Calculations on solid Ca(C9H18N)2(tmeda) (C9H18N has SMILES CC1(C)CCCC(C)(C)[N-]1) (C2/c phase, molecular solid, 2 formula units in each primitive cell) with rev-vdW-DF2 yield a density of 1.095 g/cm³ and a lattice constant along the unique axis of 10.443 Å.

With r²SCAN+rVV10, we obtain for monoclinic P21/c ZrO2 with 6.25% cation-site Nd doping and 1.56% of O sites vacant for charge compensation (Zr30Nd2O63 SQS supercell, one configuration, matched to the polar phase's (001) plane at -2% biaxial strain, own lowest-energy orientation) a density of 6.082 g/cm³ and an effective polar phonon frequency of 354 cm-1.

With r²SCAN+rVV10, we obtain for cation-anion co-doped m-ZrO2 (P21/c), Sc on 6.25% of cation sites, H on 3.12% of anion sites (zero stress, one Zr30Sc2O62H2 special quasirandom structure (SQS)) a density of 5.667 g/cm³ and an effective polar phonon frequency of 360 cm-1.

Calculations on Ba/W co-substituted Hf0.5Zr0.5O2 (monoclinic, P21/c) with cation fractions of 3.12% and 3.12%, respectively (zero stress, one Hf15Zr15BaWO64 special quasirandom structure (SQS)) with r²SCAN+rVV10 yield a density of 8.023 g/cm³ and an effective polar phonon frequency of 332 cm-1.